First-principles data

At the HSE03 level, an atomically thin sheet of ReSSe (remark: doubtful: this k-mesh is coarse for a metal) shows an E_vac − EF of 4.57 eV.
At the HSEsol level, a sheet of Ga2SeTe2 (on the lattice of Sb2SeTe2) (remark: doubtful: this k-mesh is coarse for a metal) shows an E_vac − EF of 5.81 eV.
At the DFT-PBEsol level, an atomically thin sheet of TiTaS2Te2 (-1% biaxial strain in its plane) shows an E_vac − EF of 4.65 eV.
At the DFT-PBE level, an atomically thin sheet of RuFeCS shows an E_vac − EF of 5.03 eV.
According to MS2, a sheet of NaF2 (remark: doubtful) has an E_vac − EF of 6.10 eV.
According to HSEsol, a sheet of AuGaSSe (remark: doubtful: this k-mesh is coarse for a metal) has an E_vac − EF of 5.57 eV.
At the DFT-PBE level, a sheet of WMoTe4 (-2% uniaxial strain along a shortest lattice vector) shows an E_vac − EF of 4.31 eV.
According to r2SCAN+SOC, an atomically thin sheet of WSn3S7Se (remark: doubtful) has an E_vac − EF of 5.84 eV.
According to DFT (LDA), an atomically thin sheet of CuBi2S4 (on the lattice of MnBi2S4) has an E_vac − EF of 6.14 eV.
According to DFT-PBE, an atomically thin sheet of titanium(III) oxide chloride (TiOCl) (+1.2% biaxial strain in its plane) has an E_vac − EF of 5.17 eV.
At the DFT (r2SCAN) level, an atomically thin sheet of ordered NbSe0.5Te1.5 (remark: doubtful) shows an E_vac − EF of 5.20 eV.
At the BLYP level, an atomically thin sheet of V2FeO6 shows an E_vac − EF of 6.37 eV.
According to DFT-PBEsol, an atomically thin sheet of iron monotelluride (FeTe) has an E_vac − EF of 4.29 eV.
According to DFT-PBE, an atomically thin sheet of carbon (C) (remark: doubtful) has an E_vac − EF of 4.24 eV.
According to DFT (LDA), an atomically thin sheet of tantalum(IV) oxide (TaO2) has an E_vac − EF of 7.14 eV.
According to DFT-PBE, a sheet of FeClBr (remark: doubtful) has an E_vac − EF of 4.98 eV.